{"compound": "Te2W", "system": "freestanding sheet, double layer, interlayer rotation 180°, Te at the W top site", "method": "HSE06", "E_vac − E_CBM [eV]": 3.5}